DFT results

Compound  System  Method  Remark  Result
α-cristobalite SiO2(101) with a single-silanol density of 4.9 nm⁻²  reaction O-H* + SiH2(NHtBu)2 → O-SiH(NHtBu)2* + H2 (first ligand exchange), periodic cell with a 1.63 nm² cross section  r2SCAN+rVV10  -  top of the slab's occupied states referenced to vacuum after the step once any gaseous product has left -5.87 eV; vacuum-aligned lowest empty level of the slab after reaction and purge of any gaseous product -1.15 eV; change in outward dipole moment per cell from the pre-reaction to the post-reaction surface (any gaseous product removed) 0.40 e Å
Si(100)-(2×1), with one H on each dimer atom, after replacing 6.8 H per nm² by Cl  1.18 nm² cell  HSE06//r2SCAN+rVV10  r2SCAN+rVV10 missed its lab check on level shifts  highest occupied energy level of the slab with respect to vacuum -6.52 eV; slab E_C relative to the vacuum level -4.80 eV